First-principles data

According to optB88-vdW, v_Zn⁰ in ZrPd6Zn (P4/mmm) (32-atom supercell, referenced to the pure elements) (remark: doubtful: it includes the strain energy of another functional's geometry) has an E_form of 2.41 eV.
According to r2SCAN, Mg2Pt3Pd8 (P-1) has a cell volume per atom of 15.1 Å³ per atom.
According to WC, Zn_Ir⁰ in Sc4IrNi2Zn (R-3m) (calculated in a cell of 32 atoms) has an electronic DOS in a window of about ±0.4 eV centered on the Fermi energy of 0.701 states/eV per atom.
At the r2SCAN level, MgLaSn (I4/mmm) shows a formation energy of -0.71 eV/atom.
At the r2SCAN level, C_N (site 5 of 6) in Hf3Zr2TaN6 (P3m1) (site fraction 1/24) shows a unit-cell parameter a of 3.130 Å, a unit-cell parameter c of 16.39 Å, an average bond length at the dopant site (6 nearest neighbors) of 2.254 Å and a ΔV/V (per-atom volumes) of 0.226 %.
At the r2SCAN level, Mg2Zn5O7 (R-3m) shows a unit-cell parameter a of 3.010 Å and a unit-cell parameter c of 51.52 Å.
At the HISS level, the CaAg2Ga (10-10) surface (R-3m) (slab thickness = 3.9 Å) (remark: doubtful: it includes the strain energy of another functional's geometry) shows a γ_surf of 0.84 J m⁻².
According to PET-OMAD-S (machine-learned potential), v_La⁰ (next to 6 Pt and 12 Zn) in La2Pt5Zn5 (Pmmm) (24-atom supercell, referenced to the pure elements) has an E_form of 3.91 eV.
At the r2SCAN level, In_Sn in distrontium stannate (Cmce) (site fraction 1/4) shows a substitution energy of 2.60 eV.
At the PET-MAD-S 1.6 (machine-learned potential) level, Ba3SrAu4Sn2 (C2) shows a formation energy of -0.80 eV/atom.
According to r2SCAN+rVV10, the Cr3Mn4 (101) surface (I4/mmm) (slab thickness = 8.2 Å) has a computed band gap of 0.00 eV.
According to r2SCAN, Si2AsNO (P2_1) has a directional harmonic mean hole mass ⟨1/mh*⟩⁻¹ of 1.221 m_0 and a median photon energy of the optical transitions of 6.222 eV.
At the r2SCAN level, Zn substituting for Pt in Pt2Si (I4/mmm) (6.25% Zn) shows a unit-cell parameter a of 3.933 Å, a unit-cell parameter c of 6.005 Å, an average bond length at the dopant site (10 nearest neighbors) of 2.696 Å and a ΔV/V (per-atom volumes) of 0.225 %.
At the HISS level, Ta6VRu (I4/mmm) shows an electronic DOS in a window of about ±0.4 eV centered on the Fermi energy of 0.757 states/eV per atom.
According to r2SCAN, Br_S (5-fold site) in Sc3S4 (P-1) (site fraction 1/16) has a unit-cell parameter a of 3.703 Å, a lattice parameter b of 6.419 Å, a unit-cell parameter c of 6.404 Å, an average bond length at the dopant site (5 nearest neighbors) of 2.823 Å and a ΔV/V (per-atom volumes) of 1.148 %.
At the vdW-DF-cx level, the (010) surface of Ag4SiSe4 (Cm) (4.4 Å film) shows a work function Φ of 5.25 eV.